When CuIn4MgS8 [F-43m] is calculated with DFT-PBEsol, the energy of mixing from CuIn2S4 and MgIn2S4 in the I41/amd structure is 11.10 meV/atom.